tetragonal YNbO4 (space group I41/amd) by r²SCAN → electron effective mass 1.03 electron masses
Au2InAlS2Se2 (space group P1) by r2SCAN+SOC → electron effective mass 0.62 electron masses
tetragonal CsK2Au3 (space group P4/mmm) by rSCAN (remark: doubtful: the gap is so narrow that the bands may be inverted) → electron effective mass 0.26 electron masses
tetragonal CuAuGa2S4 (space group I-4) by PBEsol → electron effective mass 0.08 electron masses
Sn4SSe2Te (space group Pmm2) by TASK (remark: doubtful: the gap is so narrow that the bands may be inverted) → electron effective mass 0.15 electron masses
ZnSiO3 (space group Amm2) by AM05+U → electron effective mass 0.43 electron masses
tetragonal CuInGa4S8 (space group P-42m) by PBEsol → electron effective mass 0.18 electron masses
BaSrCaF6 (space group Imm2) by TASK → electron effective mass 2.13 electron masses
cubic ZrAuAl (space group F-43m) by PBEsol → electron effective mass 0.30 electron masses
Ag4Au2TaNbSe8 (space group P-4m2) by r²SCAN → electron effective mass 0.41 electron masses
orthorhombic CaMgSe2 (space group Cmcm) by revTPSS → electron effective mass 0.25 electron masses
triclinic Mg4Zn4Se3S5 (space group P1) by HSE06 → electron effective mass 0.21 electron masses
monoclinic MgCdHgZnTe4 (space group Pm) by LDA → electron effective mass 0.05 electron masses
orthorhombic Na3TaSe2Po2 (space group Fmm2) by mTASK → electron effective mass 1.15 electron masses
cubic Ti4Pt4Si3Ge (space group P-43m) by mBEEF → electron effective mass 0.55 electron masses
Sr3CaCl8 (space group I4/mmm) by HSE12s (remark: doubtful) → electron effective mass 0.44 electron masses
Co2WSi3 (space group P-4m2) by HISS+SOC → electron effective mass 0.58 electron masses
rhombohedral Zn2InGa3O8 (space group R-3m) by LDA → electron effective mass 0.23 electron masses
monoclinic CuGaSeTe (space group Cc) by HSE06 → electron effective mass 0.11 electron masses
tetragonal Mg2SeTe (space group P4/mmm) by LDA → electron effective mass 0.23 electron masses
rhombohedral CaHgAsCl (space group R-3m) by r2SCAN+D3(BJ) (remark: doubtful: the gap is so narrow that the bands may be inverted) → electron effective mass 0.08 electron masses
monoclinic Sc3AsS2Se4 (space group Cm) by r2SCAN+SOC → electron effective mass 0.77 electron masses
tetragonal Ca5STe4 (space group I-4m2) by r²SCAN → electron effective mass 1.11 electron masses
orthorhombic Ca4TiSiO8 (space group Cmmm) by MS2 (remark: doubtful) → electron effective mass 1.19 electron masses
orthorhombic ScAlTa2O8 (space group Cmmm) by r²SCAN (remark: doubtful) → electron effective mass 1.09 electron masses
rhombohedral NaIrS2 (space group R-3m) by r²SCAN → electron effective mass 0.32 electron masses
MgCdGe2P4 (space group I-4) by optPBE-vdW → electron effective mass 0.11 electron masses
monoclinic CsNaCdO2 (space group C2/m) by PBEsol → electron effective mass 0.29 electron masses
ScAl4Sb3P2 (space group P1) by TASK (remark: doubtful) → electron effective mass 0.48 electron masses
cubic Rb2BiIO6 (space group Fm-3m) by r²SCAN → electron effective mass 0.31 electron masses
rhombohedral ScIn3O6 (space group R3) by HLE16 → electron effective mass 0.37 electron masses
monoclinic MgRuSi2O6 (space group C2/m) by HSE03 → electron effective mass 0.46 electron masses